CaRhFeAsP (space group C2) was studied in HSE (remark: doubtful: it includes the strain energy of another functional's geometry), where its enthalpy of mixing ΔH<sub>mix</sub> from the I-4m2 end members CaRhFeP<sub>2</sub> and CaRhFeAs<sub>2</sub> equals 0.179 meV per atom.